* thermal ALD of Ir on Ir(211) from Ir(EtCp)(chd), then H2, doses: 10 Pa for 2 s then 100 Pa for 10 s, with 5 s purges, chd: 1,3-cyclohexadiene: a mean-field microkinetic model on rev-vdW-DF2 (worse than guessing on published processes) (remark: this model missed its lab check; every site acts as a step edge in the model; the precursor already loosens a ligand as it lands; the model has no sink for the precursor's carbon, so any that stays limits growth; no growth of Ir; that may be false, as this functional puts deposition too far uphill; a gap in growth may be false, as a full layer can jam in the model) net Ir growth per cycle at 100 °C 0.060 atoms/nm², net Ir growth per cycle at 200 °C 0.083 atoms/nm²